Computed values

β-silicon carbide, Ag-on-Si substitution (Ag_Si), 3C, charge state 0, S = 3/2, approximately Td symmetry / DD-PBE0 on HSE06 geometries / integrated spin density summed over all Ag sites 0.46 electrons / integrated spin density summed over all C sites 2.33 electrons / integrated spin density summed over all Si sites 0.21 electrons